First-principles data

At the r2SCAN+rVV10 level, trigonal La2O3 (0001) with a cubic Ti3AlN (111) overlayer (remark: this method failed a lab check: work of separation) shows a work of separation of 2.07 J/m².
According to DFT-r2SCAN, a largely disordered ScY/HfO2 gate stack (remark: a learned potential made the glass; this method failed its lab check) has an effective work function of 3.384 eV.
At the r2SCAN with HSE06 band edges level, a largely disordered HfRu/ZrO2 gate stack, with 7 interfacial O atoms per nm² (remark: a learned potential made the glass; doubtful) shows a hole barrier of 3.974 eV.
At the r2SCAN+rVV10 with HSE06 band edges level, F-43m CdS(100) on P212121 As2O5(100) shows a valence offset (film less substrate) of 1.54 eV and a conduction offset (film less substrate) of -0.13 eV.